Simulation summary

At the r²SCAN level, TbNiAl2 [Cmcm] shows a phonon energy below which half of the resistivity at 77 K lies of 12 meV.
At the r²SCAN level, tetragonal B₄C₃Ni₄Y₃ [I4/mmm, #139] shows a phonon energy below which half of the resistivity at 77 K lies of 19 meV.
According to r²SCAN, tetragonal Mo₂Si [I4/mcm, #140] has a phonon energy below which half of the resistivity at 77 K lies of 18 meV.
According to r²SCAN, tetragonal AuGa₂LaPt [P4/nmm, #129] has a phonon energy below which half of the resistivity at 77 K lies of 6.6 meV.